First-principles data

| formula | symmetry | system | theory | remark | result |
|---|---|---|---|---|---|
| Ru2NiCu | P4/mmm | - | DFT-HSE06 | - | theoretical band gap E_g 0.00 eV |
| ZrPdSi (10-10) | P-62m | film 22.8 angstroms in thickness | DFT-r2SCAN | - | average distance from each atom to its closest neighbor 2.585 Å; height difference between the highest and lowest nuclei in the film 21.87 Å; minimum distance between any two atoms 2.471 Å |
| HfZrMoSi2 | Cmmm | - | r²SCAN+SOC | - | cell volume per atom 16.8 Å³ per atom |
| Cs2AuCuSe2 | C2/m | - | PET-OMAD-S (machine-learned potential) | - | bulk elastic modulus 16 GPa |
| strontium yttrium oxide (SrY2O4) | Cmcm | - | DFT-r2SCAN | - | m_e* 0.71 m₀ |
| VMo4Si10 | I4/mmm | - | r²SCAN+D3(BJ)-ATM+SOC | - | DOS within ~0.4 eV of E_F 0.196 states/eV per atom |
| Pt3Ag5 (110) | P4/mmm | film 9.9 angstroms in thickness | DFT-PBEsol | - | work function φ 4.88 eV |
| NaLuSe2 (11-20) | R-3m | film 8.0 angstroms in thickness | r²SCAN+SOC | - | ionization potential 5.22 eV |
| lutetium pyrogermanate (Lu2Ge2O7) | C2/m | N substituting for O (site 3 of 3), substituted fraction x = 1/21 | r²SCAN+D3(BJ)-ATM | doubtful: it includes the strain energy of another functional's geometry | substitution energy 4.99 eV |
| Nb3VO10 | P1 | - | DFT-PBEsol | doubtful: it relaxed to a cell whose proportions differ from the given one's by over 8% | cell volume per atom 13.4 Å³ per atom |
| copper aluminum diselenide (CuAlSe2) | R3m | (11-20)-oriented surface, film 11.9 angstroms in thickness | r²SCAN+rVV10 | - | electron affinity χ 4.17 eV |
| Mo8Cr (110) | I4/mmm | film 13.1 angstroms in thickness | vdW-DF-C09 | - | DOS within ~0.2 eV of E_F 0.793 states/eV per atom |
| Fe3PtPdNi3 | P4mm | - | SOGGA11 | - | DOS within ~0.4 eV of E_F 1.108 states/eV per atom; spin polarisation of the electronic states near the Fermi level -42.62 %; largest single-site spin moment (m_max) 2.876 μB |
| Sc6Ru5Sn | C2/m | W substituting for Sc (9-fold site), substituted fraction x = 1/12 | r²SCAN+SOC | - | DOS within ~0.4 eV of E_F 0.395 states/eV per atom |
| BaHfP2 | C2/m | - | DFT-r2SCAN | - | cell volume per atom 24.6 Å³ per atom |
| LaFeSn3 | I4mm | (100) surface, 7.0 Å film | DFT-HSE06 | - | theoretical band gap E_g 0.00 eV |
| Mg2ZnN2 (110) | I4/mmm | film 6.6 angstroms in thickness | DFT-r2SCAN | - | electron affinity χ 3.23 eV |
| CaLaPdCu | F-43m | neutral Ca vacancy, 32-atom cell | r²SCAN+SOC | - | DOS within ~0.4 eV of E_F 0.635 states/eV per atom |
| IrRhGe4 | I41/amd | (110) surface, 8.3 Å film | DFT (LDA) | - | DOS within ~0.2 eV of E_F 0.544 states/eV per atom |
| VZn3Ga3 | R-3m | - | GAM | - | cell volume per atom 16.4 Å³ per atom |
| spinel tin nitride | Fd-3m | - | DFT-HSE06 | - | cell volume per atom 13.0 Å³ per atom |
| Ti5Zn2Al (100) | I4/mmm | film 5.9 angstroms in thickness | DFT-PBEsol | - | DOS within ~0.2 eV of E_F 1.442 states/eV per atom |
| Ta2W3S9Se | R3m | neutral S vacancy defect (site 7 of 9), cell size N_atoms = 45 | optB88-vdW | - | DOS within ~0.4 eV of E_F 0.258 states/eV per atom |
| BaAuGa2 | Cmcm | - | r²SCAN+SOC | - | DOS within ~0.2 eV of E_F 0.428 states/eV per atom |